Formula, Space group, System, Functional, Remark, Result
TaSi2C3, P3m1, -, DFT-LDA, doubtful: it includes the strain energy of another functional's geometry, formation energy 0.5 eV per atom
LaY2In9, #123, "Ta_{Y} defect, substituted fraction x = 1/4", SCAN+rVV10, -, N(E) within ~0.4 eV of E_F 0.428 states/eV per atom
lanthanum orthoantimonate (LaSbO4), #88, "(001) slab, 11.6 Å thick film", HSE06 hybrid DFT, -, ionization energy 8.3 eV
rock-salt SnTe, Fm-3m, "(11-20) surface, 8.9 Å film", r2SCAN meta-GGA, -, ionization energy 4.5 eV
Ga2TeS, #8, "neutral Ga_{S} defect (site 3 of 3), pure-element reservoirs, 36-atom supercell", HSE06+D3(BJ), doubtful: it includes the strain energy of another functional's geometry, ΔE_f 3.6 eV
Cd6HgSe7, R3m, "neutral Hg-on-Cd antisite (site 3 of 6), 42-atom cell", r2SCAN meta-GGA, -, mean outward displacement of first-shell atoms from the defect site 0.021 angstrom; largest displacement of a host atom 0.022 angstrom
MgRhPtAl, #216, "Cu_{Rh} defect, substituted fraction x = 1/8", DFT (PBEsol), -, N(E) within ~0.4 eV of E_F 0.392 states/eV per atom
ThCr2Si2-type SrCo2Si2, -, "(100) slab, 3.9 Å thick film", DFT (PBEsol), -, E_vac − E_F 3.6 eV
CdZn7S6Se2, #156, "neutral Cd_{Zn} defect (site 6 of 7), pure-element reservoirs, 48-atom supercell", r2SCAN+D4, -, ΔE_f 0.6 eV
Zr4CN3, #2, -, r2SCAN+D3(BJ)-ATM, -, N(E) within ~0.4 eV of E_F 0.283 states/eV per atom
NbRhNi4, F-43m, "neutral Nb vacancy, 24-atom cell", DFT (PBEsol), doubtful: two programs disagree under PBEsol, total spin magnetic moment of the cell 0.097 μB
BaAu3Ge, #12, "Sb_{Ge} defect, substituted fraction x = 1/6", PET-MAD-S 1.6 (machine-learned potential), -, substitution energy E_sub 0.0 eV
Ca2AlBiO6, #14, "(010) slab, 5.6 Å thick film", TM, -, conduction band minimum below the vacuum level 3.8 eV
Ti2Sn, #63, "Sb_{Sn} defect, substituted fraction x = 1/12", DFT (PBEsol), -, N(E) within ~0.4 eV of E_F 1.087 states/eV per atom
HfZrCN, #99, "neutral V_{N} defect (next to 2 Hf and 4 Zr), pure-element reservoirs, 48-atom supercell", r2SCAN+rVV10, -, ΔE_f 3.9 eV
Ge2TeS3, #5, -, r2SCAN meta-GGA, -, polycrystalline shear modulus in the Voigt-Reuss-Hill approximation 13.71 GPa; Young's modulus (Voigt–Reuss–Hill average) 33.90 GPa; maximum zone-centre phonon frequency ω_max of the modelled cell 382.5 cm⁻¹; polycrystalline Poisson's ratio ν (Hill average) 0.236; polycrystalline longitudinal elastic wave velocity v_l 3.267 km s⁻¹; polycrystalline shear wave velocity 1.920 km s⁻¹
Ta2Nb9, #12, "(001) slab, 6.2 Å thick film", r2SCAN meta-GGA, -, average nearest-neighbor distance 2.699 angstrom; z_max − z_min of the slab's atomic positions 5.002 angstrom; separation of the closest pair of atoms 2.514 angstrom
In2Ga2Al3As7, #8, "neutral V_{As} defect (site 2 of 7), 56 atoms per supercell", HSE06 hybrid DFT, doubtful, total spin magnetic moment of the cell 0.500 μB; maximum atom-resolved spin moment 0.077 μB
SrIr4Ga2Ge4, I-42m, "(001) surface, 8.9 Å film", r2SCAN+SOC, -, E_vac − E_F 4.7 eV
BaCuZnAl, #160, "Ge_{Al} defect, substituted fraction x = 1/8", r2SCAN+SOC, doubtful: it includes the strain energy of another functional's geometry, substitution energy E_sub -0.1 eV
Hf2Si, I4/mcm, -, HISS, -, N(E) within ~0.2 eV of E_F 0.244 states/eV per atom
YbCuSb, #194, "Ag_{Cu} defect, substituted fraction x = 1/8", DFT (PBEsol), -, substitution energy E_sub 0.1 eV
TaMo3C2N2, #187, "(11-20) slab, 4.3 Å thick film", PET-OMAD-S (machine-learned potential), -, surface formation energy 3.0 J m-2
Ni5Si3, P63/mcm, -, r2SCAN meta-GGA, -, cell parameter a 6.635 angstrom; c-axis length 4.664 angstrom